First-principles data

| compound | symmetry | functional | remark | ω_max(Γ) [cm-1] |
|---|---|---|---|---|
| IrCu intermetallic | P4/mmm | DFT-PBEsol | without LO-TO splitting | 257 |